Sb2ScAlO6 (R3m), applied [1-100]–[0001] shear of +0.75% by DFT-r2SCAN (remark: without LO-TO splitting) -> highest zone-center phonon 760 cm⁻¹